Calculated properties

the gas-phase ligand-transfer reaction leading from WCl$_{6}$ + Al(N(CH$_{3}$)$_{2}$)3 to W(N(CH$_{3}$)$_{2}$)Cl$_{5}$ + Al(N(CH$_{3}$)$_{2}$)2Cl was studied in r2SCAN-D4//ωB97X-D3(BJ) (remark: not checked against measurements), where its ΔH$_{r}$(T = 298 K) equals -114.0 kJ mol⁻¹.
the gas-phase reaction TaI$_{5}$ + H$_{2}$O$_{2}$ → Ta(OOH)I$_{4}$ + HI was studied in PW6B95-D3(BJ)//ωB97X-D3(BJ) (remark: the same calculation in ωB97M-V missed its lab check on transition metals' reaction enthalpies), where its ΔH$_{r}$(T = 298 K) equals -26.2 kJ mol⁻¹.
Within PBE0-D3(BJ)//ωB97X-D3(BJ), IrHF$_{5}$ + BH$_{3}$ → IrH$_{2}$F$_{4}$ + BH$_{2}$F (gas-phase ligand exchange) (remark: not checked against measurements; a species has a lower, rearranged form; strong spin-orbit coupling is left out) is found to have a ΔH$_{r}$(T = 298 K) of -278.8 kJ mol⁻¹.
the gas-phase reaction Ti(OH)$_{3}$Cl + H$_{2}$O → Ti(OH)$_{4}$ + HCl was studied in PW6B95-D3(BJ)//ωB97X-D3(BJ) (remark: the same calculation in ωB97M-V missed its lab check on transition metals' reaction enthalpies), where its ΔH$_{r}$(T = 298 K) equals 33.9 kJ mol⁻¹.
the protolytic cleavage of a ligand from TiCl$_{4}$ by CH$_{3}$C(O)OH yielding Ti(CH$_{3}$C(O)O)Cl$_{3}$ and HCl in the gas phase was studied in PBE0-D3(BJ)//ωB97X-D3(BJ) (remark: the same calculation in ωB97M-V missed its lab check on transition metals' reaction enthalpies), where its ΔH$_{r}$(T = 298 K) equals 9.5 kJ mol⁻¹.
Within PBE0-D3(BJ)//ωB97X-D3(BJ), Sn(CH$_{3}$)Cl + Al(CH$_{3}$)$_{3}$ → Sn(CH$_{3}$)$_{2}$ + Al(CH$_{3}$)$_{2}$Cl (gas-phase ligand exchange) (remark: not checked against measurements) is found to have a ΔH$_{r}$(T = 298 K) of -6.9 kJ mol⁻¹.
Within PW6B95-D3(BJ)//ωB97X-D3(BJ), the gas-phase protolysis Pt(MeCp)(CH3)(NH2)2 + NH3 → Pt(MeCp)(NH2)3 + CH4 (remark: the same calculation in ωB97M-V missed its lab check on transition metals' reaction enthalpies; a ground state's spin is unsure) is found to have a ΔH$_{r}$(T = 298 K) of 28.0 kJ mol⁻¹.
Within ωB97M-V//ωB97X-D3(BJ), the gas-phase silylation PtCl2(CO)2 + SiHCl3 → Pt(SiCl3)Cl(CO)2 + HCl (remark: not checked against measurements) is found to have a ΔH$_{r}$(T = 298 K) of -39.3 kJ mol⁻¹, a molar Gibbs energy change on reaction at 100 °C and a pressure of 1 bar of -30.3 kJ mol⁻¹, a molar Gibbs energy change on reaction at 200 °C and a pressure of 1 bar of -27.0 kJ mol⁻¹, a molar Gibbs energy change on reaction at 300 °C and a pressure of 1 bar of -23.7 kJ mol⁻¹ and a molar Gibbs energy change on reaction at 400 °C and a pressure of 1 bar of -20.3 kJ mol⁻¹.
the protolysis reaction YCl3(g) + (CH3)2NNH2(g) → Y(CH3N(CH3)NH)Cl2(g) + HCl(g) was studied in CCSD(T)//ωB97X-D3(BJ) (remark: the same calculation in ωB97M-V missed its lab check on transition metals' reaction enthalpies), where its ΔH$_{r}$(T = 298 K) equals 28.2 kJ mol⁻¹.
the gas-phase reaction Mo(N(CH3)2)4 + cyclo[NHSiH2NHSiH2] → Mo(NHSiH2NHSiH2N(CH3)2)(N(CH3)2)3 (second reactant: a molecular model of a silazane ring of two Si; surface modeled: silicon nitride) was studied in ωB97M-V//ωB97X-D3(BJ) (remark: not checked against measurements; a structure keeps a stray imaginary mode), where its ΔH$_{r}$(T = 298 K) equals -100.1 kJ mol⁻¹, its molar Gibbs energy change on reaction at 100 °C and a pressure of 1 bar equals -39.2 kJ mol⁻¹, its molar Gibbs energy change on reaction at 200 °C and a pressure of 1 bar equals -21.8 kJ mol⁻¹, its molar Gibbs energy change on reaction at 300 °C and a pressure of 1 bar equals -4.4 kJ mol⁻¹ and its molar Gibbs energy change on reaction at 400 °C and a pressure of 1 bar equals 13.1 kJ mol⁻¹.
Within PBE0-D3(BJ)//ωB97X-D3(BJ), the gas-phase reaction SiHF$_{2}$CH$_{3}$ + HF → SiHF$_{3}$ + CH$_{4}$ is found to have a ΔH$_{r}$(T = 298 K) of -136.3 kJ mol⁻¹.
Within PBE0-D3(BJ)//ωB97X-D3(BJ), the gas-phase reaction BBr$_{3}$ + CH$_{3}$C(O)OH → BBr$_{2}$OC(CH$_{3}$)(O) + HBr is found to have a ΔH$_{r}$(T = 298 K) of -21.1 kJ mol⁻¹.